First-principles data

Compound & Symmetry & Theory & ΔE$_{f}$ [eV atom⁻¹] \\
\hline
SnZnSe2 & R3m & SevenNet-0+D3(BJ) (machine-learned potential) & -0.4 \\